r²SCAN on HSE06 geometries predicts that the La_Hf–Ta_Hf center in HfO₂ (hafnium(IV) oxide) [Pca2₁] (charge -1, spin 1/2, about C1 symmetry, nucleus: Hf with 7 O at 2.04 to 2.24 Å, 3.51 Å from the atom with the most spin) (remark: the electron may be partly the host's own) has a Voronoi atomic spin population ρ of 0.004 electrons.
PBEsol on HSE06 geometries gives the S_C–Va_C center in 4H-carborundum [P6₃mc] (4H polytype, charge +1, spin 1/2, on the hexagonal site of C and the quasi-cubic site of C, about Cs symmetry, nucleus: Si with 2 C at 2.01 Å, 1 Si at 2.33 Å and 1 S at 2.44 Å, 2.66 Å from the atom with the most spin) a Voronoi atomic spin population ρ of 0.121 electrons.
DD-PBE0 on HSE06 geometries predicts that the Mn_Hf defect in HfZrO₄ (hafnium zirconate) [Pc] (polar orthorhombic phase, Hf and Zr in alternate (001) planes, charge +1, spin 2, about C1 symmetry, nucleus: Hf with 7 O at 2.02 to 2.35 Å, 3.32 Å from the atom with the most spin) (remark: a state with opposed spins is lower; the ground state is unsure) has a Voronoi atomic spin population ρ of 0.002 electrons.